Crystal, Space group, Case, Method, Remark, Result, experiment
SnO2, P6222, -, RPBE+D3, -, calculated E_gap 2.11 eV, SnO2 (P42/mnm): band gap 3.5 eV (n-type electrode)
CuGaSTe, R3m, "ε_[0001] = +2%, uniaxial", PBEsol, -, energy relative to the unstrained structure 2.692 meV/atom; stress along the uniaxial loading direction (positive for tension) 1.942 GPa, -
NbW2MoSe8, Pmm2, biaxially strained by -2.25% in the (010) plane, PBE+D3(BJ), doubtful, N(E) within ~0.4 eV of E_F 0.288 states/eV per atom, -
Pb3Zr2HfO9, Pm, lattice parameters set to Pb3Zr2TiO9 values, HSE06, -, calculated minimum direct band gap 3.862 eV, -
otavite (CdCO3), -, biaxially strained by -3.6% in the (10-10) plane, PBE+D3, -, calculated E_gap 2.84 eV, -
MgSnO2, P4mm, at 4 GPa, PBE+D3(BJ), -, calculated minimum direct band gap 1.599 eV, -
HfSnO4, P-3m1, biaxially strained by -1% in the (0001) plane, PBE+D3(BJ), -, out-of-plane strain normal to (0001) 0.658 %, -
AlB2-type NbB2, -, -, r²SCAN, -, minimum optical phonon frequency ω_min at the Γ point (imaginary modes negative) 424.7 cm^-1, -